## Zr2TaRh (110) surface (P4/mmm), 9.3 Å thick film
r²SCAN+rVV10 results
surface energy σ: 2.17 J/m^2

## Zr5TiZn6 (010) surface (Cmmm), 20.7 Å thick film
r2SCAN results
surface energy σ: 1.84 J/m^2

## TaNiSi (10-11) surface (R-3m), 9.9 Å thick film
MS-PBEl results
remark: doubtful: it includes the strain energy of another functional's geometry
surface energy σ: 2.30 J/m^2

## L12 PtNi3 (111) surface (Pm-3m), 8.3 Å thick film
HSEsol results
remark: doubtful: it includes the strain energy of another functional's geometry
surface energy σ: 1.27 J/m^2

## Ir4Ni (100) surface (I4/m), 6.0 Å thick film
PET-OMat-S (machine-learned potential) results
surface energy σ: 3.14 J/m^2

## Ag4TeSe5 (I4/m), (110) surface, 6.2 Å film
optB88-vdW results
remark: doubtful: it includes the strain energy of another functional's geometry
surface energy σ: 0.62 J/m^2

## BaGaAl (P4/nmm), (100) surface, 11.1 Å film
N12-SX results
remark: doubtful: it includes the strain energy of another functional's geometry
surface energy σ: 0.82 J/m^2

## Zr3Ti2Zn (P4/mmm), (110) surface, 4.3 Å film
HSE06 results
remark: doubtful: it includes the strain energy of another functional's geometry
surface energy σ: 1.47 J/m^2

## HgZn2Se2Te (11-20) surface (P3m1), 4.2 Å thick film
r2SCAN results
surface energy σ: 0.21 J/m^2

## Ba6PdAg5 (010) surface (Cmmm), 16.7 Å thick film
HISS results
remark: doubtful: it includes the strain energy of another functional's geometry
surface energy σ: 0.40 J/m^2

## Sr3PbTe4 (110) surface (P4/mmm), 9.8 Å thick film
vdW-DF2 results
remark: doubtful: it includes the strain energy of another functional's geometry
surface energy σ: 0.33 J/m^2

## ZrMnPt2 (100) surface (I4/mmm), 10.0 Å thick film
PET-OMat-S (machine-learned potential) results
surface energy σ: 1.68 J/m^2